- orthorhombic TiSi2 (space group Cmcm), Li diffusing by the vacancy mechanism, substituting for Si, with an Si vacancy partner, cell setting a < c < b, rich conditions bounded by the elemental phases or by spontaneous vacancy formation, other compounds neglected: r²SCAN (remark: this method missed its lab check; diffusion in real samples may be far faster) diffusion activation energy at the equilibrium vacancy concentration under Ti-rich conditions 1.12 eV, diffusion activation energy at the equilibrium vacancy concentration under Si-rich conditions 1.83 eV
- reconstructed variant of F-bearing amorphous Al2O3, one impact of a neutral 50 eV Ar atom, incident along the surface normal, impact point 0.1 Å from the centre of the widest gap among the topmost atoms, path 0.39 Å from Al at 1.4 Å below the top and 1.55 Å from O at 0.9 Å below the top, substrate at 0 K, depths relative to the highest host atom, positive downward: r²SCAN molecular dynamics (remark: one trajectory, not a mean; a learned potential made the glass) instantaneous projectile kinetic energy (t = 0.8 fs) 50.03 eV, instantaneous projectile kinetic energy (t = 5 fs) 50.01 eV, instantaneous projectile kinetic energy (t = 9.2 fs) 49.56 eV, instantaneous projectile kinetic energy (t = 13.4 fs) 46.36 eV, instantaneous projectile kinetic energy (t = 18.6 fs) 20.62 eV, instantaneous projectile kinetic energy (t = 19.6 fs) 13.95 eV
- bare Si(100), with buckled dimers (p(2×2)), band of the symmetric Si-C stretch of CH3 bonded to Si (one mode per cell) at the reacting site after the step SiMe3(NMe2) → SiMe3* + NMe2*, 1.2 nm² cell: r²SCAN+rVV10 (remark: not checked against measurements; the product may have lower forms) IR intensity per cell with the field normal to the surface 3.1 km/mol
- gas-phase ligand-exchange reaction CuCl + GeH4 → CuH + GeH3Cl: CCSD(T)//ωB97X-D3(BJ) (remark: not checked against measurements) ΔH of reaction at 298 K 56.0 kJ/mol
- monoclinic ZrO2 (space group P21/c), Si on Zr's site next to Si on Zr's site, charge +1, C1 symmetry, atom: the defect's Si with the shorter distance to its nearest O, with 4 O as neighbours: r²SCAN maximum eigenvalue of the atom's 3×3 on-site Hessian block (all other atoms frozen) 47.2 eV/Å², on-site force constant along the intermediate principal axis (all other atoms fixed) 40.8 eV/Å², on-site IFC (softest axis, other atoms fixed) 29.6 eV/Å²
- clean Al(100) surface after addition of 9.4 F/nm², recoil ejection of AlF from the surface, AlF recoiling as a unit along the outward normal, bound to the surface by 4 Al–F bonds, its Al initially 2.09 Å below the uppermost atom, 1.27 nm² supercell at 0 K: PBEsol on r²SCAN geometries (remark: the same calculation in r2SCAN missed its lab check on differences between elements' cohesive energies) frozen-fragment dissociation energy for loss of neutral AlF 6.77 eV
- α-quartz SiO2(0001) with 9.7 geminal silanols per nm², C atom (in C2H6Al; bonded to 3 H and Al; one of 2 alike) of the adsorbed product of the step O-H* + AlMe3 → O-AlMe2* + CH4, coverage 0.70 per nm²: r²SCAN ΔSCF on r²SCAN+rVV10 geometries (remark: not checked against measurements; the product may have lower forms) C 1s core-electron binding energy shift (ΔCEBE) relative to C attached to 3 H and Al in an isolated Al(CH3)3 molecule -0.85 eV, initial-state contribution to the C 1s core-level shift relative to C bonded to 3 H and Al in gas-phase AlMe3 -0.17 eV, final-state (screening) contribution to the C 1s core-level shift relative to C bonded to 3 H and Al in gaseous AlMe3 -0.68 eV
- CHNH2* → NH2* + CH* on Si/Ti-terminated Ti5Si3(0001): optB88-vdW//rev-vdW-DF2 (remark: not checked against measurements; the program warned about an electronic state) energy change of the surface reaction, each species adsorbed on its own -1.11 eV
- free-standing (010) slab of antipolar orthorhombic (Pbca) HfO2 with 6 cation layers, 2 O removed from each face of the 50 Å² slab cell with 2 F added for each one, indexed using cell edges of 10.0, 5.2 and 5.0 Å: r²SCAN+rVV10 (remark: not checked against measurements; the k-mesh can miss a band edge) EA (bulk band edge, mean of both faces) 3.44 eV
- gaseous Co(acac)(CO), name: (acetylacetonato)(carbonyl)cobalt: ωB97M-V//ωB97X-D3(BJ) (remark: not checked against measurements; spin-contaminated) anion VDE 1.06 eV
- amorphous La2Si2O7, reaction Si-O + HF → Si-F + H-O of one molecule with one Si-O bond, at one 1.64 Å bond picked for a low product, with the attacked Si bonded to 4 O, and the leaving O to 1 Si and 2 La at angles of 96° and 108° to the bond: r²SCAN on r²SCAN+rVV10 geometries (remark: the same calculation in r2SCAN+rVV10 missed its lab check on reaction energies; a learned potential made the glass; other bonds change too; the search is unsure in glasses with a metal) energy of reaction from the separated gas molecule and glass, negative when energetically favored -1.17 eV
- gallium zinc oxide (amorphous, 2 Ga per 1 Zn), O atom (neighbours Ga at 1.86 Å (which has 4 O), Zn at 1.98 Å (4 O), Zn at 2.00 Å (5 O)), quenched, defect-free, sample ID 3, 1 eV broadening applied, energy calibrant: measured ZnO peak: r²SCAN with a full core hole (remark: such values missed their lab check; a learned potential made the glass) E_onset (O K-edge, σ = 0.25 Mb) 531.87 eV, centroid energy of the O K-edge absorption spectrum between 528 and 548 eV 538.58 eV, energy position of peak 1 of 4 in the O K-edge X-ray absorption near-edge structure 533.8 eV, O K-edge photoabsorption peak location (no. 2 of 4) 536.2 eV, hν at O K-edge XAS peak 3 of 4 538.6 eV, energy of the 4th of 4 peaks in the oxygen K-edge X-ray absorption spectrum 543.7 eV